DFT results

hydroxylated beta-Ga2O3 (010) surface with 5.8 terminal and 5.8 bridging OH groups per square nanometre, reaction O-Ga(NMe2)2* + H2O → O-Ga(NMe2)(OH)* + HNMe2 (co-reactant's ligand exchange; following O-H* + Ga(NMe2)3 → O-Ga(NMe2)2* + HNMe2; the grafted Ga is bonded to one O and one OH of the surface), lateral cell area of 1.37 nm²
functional: HSE06-D3(BJ)//r2SCAN+rVV10
remark: r2SCAN+rVV10 missed its lab check on barriers; a higher saddle may lie on the way; the saddle covers only a later part of the step; the saddle covers only part of the step
activation energy of the reverse reaction starting from the adsorbed products: 0.55 eV

•Ga≡N3 defect near the Al2SiO5/GaN(0001) interface, 0.9 Å into the GaN from interface 1, the Ga face, (0001), of GaN against Al2SiO5, total charge 0, reaction: among the atoms of Ga• + H2, a step that breaks H-H and forms Ga-H
functional: r2SCAN+rVV10
remark: one path at one site in one model; a more direct path may be much lower; the end was held apart, and is no minimum; not checked against measurements
backward barrier: 0.18 eV

clean monoclinic ZrO2(001) surface, etch step *Zr + *OH + HBr(g) → *Zr-Br + H2O(g) (HBr turning OH into H2O; once the site has reacted with 1 HBr), 1.07 nm² slab model
functional: RPBE//r2SCAN+rVV10
remark: not checked against measurements; a lower path may exist; other bonds change too; the barrier may be largely the molecule's release from another site; the path doesn't form the gaseous product; the surface is metastable, as it has a lower form
reverse barrier height measured from the adsorbed product state: 1.52 eV
overall energy barrier (largest increase from any state to a subsequent one, including desorption): 0.82 eV

Si DB backed by three Si atoms near the Si(001)/SiO2 interface, 0.7 Å into the Si from interface 2, total charge +1, reaction: Si-H → bare Si + H in a nearby bond
functional: r²SCAN
remark: one path at one site in one model; the products have a lower arrangement; the same calculation in HSE06 missed its lab check
backward barrier: 0.31 eV